DFT results

* InTiCu₂ (P6₃/mmc): DFT (r2SCAN) interband ε2 (0.5 eV) 23, interband ε2 (0.75 eV) 24, interband ε2 (1 eV) 32, interband ε2 (1.25 eV) 28, interband ε2 (1.5 eV) 27, interband ε2 (2 eV) 19
* BiSnLa₆ (P4/mmm): DFT (r2SCAN) interband ε2 (3 eV) 14, interband ε2 (5 eV) 7.6
* Bi₄Ti₃Ca (Fmmm): DFT (r2SCAN) interband ε2 (0.5 eV) 14, interband ε2 (0.75 eV) 18, interband ε2 (1 eV) 31, interband ε2 (1.25 eV) 37, interband ε2 (1.5 eV) 30, interband ε2 (2 eV) 20
* MnHf₂Si₂ (P4/mbm): DFT (r2SCAN) interband ε2 (0.5 eV) 38, interband ε2 (0.75 eV) 33, interband ε2 (1 eV) 29, interband ε2 (1.25 eV) 31, interband ε2 (1.5 eV) 25, interband ε2 (2 eV) 19